ScRh2Ga4 (R-3m); r2SCAN; D$_{calc}$: 7.899 g cm⁻³; mean NN distance: 2.546 Å; lattice parameter along the a axis: 4.316 Å; lattice parameter c: 20.70 Å; average Rh-site bond length (11 nearest neighbors): 2.737 Å